Computed values

When the reaction TiCl3* → TiCl2* + Cl* on Si/Ti-terminated Ti5Si3(0001) is calculated with rev-vdW-DF2 (remark: the program warned about an electronic state), the TS Ti···Cl distance (bond cleavage) is 2.91 angstrom, the TS imaginary mode frequency with a frozen slab (absolute value) is 97 cm-1, the q$_{ads}$(TS), net Bader charge is -0.73 e and the ZPE correction to the forward barrier is -0.01 eV.